Simulation summary

1. hydroxylated wurtzite ZnO(0001), with 5.6 bridging OH per nm², surface Zn atom (bonded to 3 O, and to N of the adsorbate; 1.1 Å below the adsorbate-free surface's top heavy atom) beside the adsorbed product of the step O-H* + Zr(NMe2)4 → O-Zr(NMe2)3* + HNMe2, coverage 0.92 per nm²: r2SCAN ΔSCF on r2SCAN+rVV10 geometries (remark: its lab check passed, but had no case like this; the slab has an unscreened polarization field; the slab's own field lowers the top's lines by roughly 0.2 eV against the substrate's; the product may have lower forms) Zn 2p3/2 binding energy shift relative to the substrate peak 0.16 eV, initial-state part of BE(Zn 2p3/2) − BE(substrate Zn 2p3/2) 0.20 eV
2. amorphous InGaZnO4 surface with OH at an areal density of 6.9 nm⁻², surface Zn atom (bonded to 3 O, and to O of the adsorbate; 0.8 Å below the adsorbate-free surface's top heavy atom) beside intact adsorbed MoO2Cl2, 0.86 nm⁻² coverage: HSE06 ΔSCF on r2SCAN+rVV10 geometries (remark: its lab check passed, but had no case like this; one small patch, and a learned potential made the glass; the surface is metastable, as it has a lower form; partly dissociated, with a bond stretched by over 18%; at best metastable, as a reacted form is lower; a bond of the surface opens) Zn 2p3/2 binding energy shift relative to the substrate peak 0.27 eV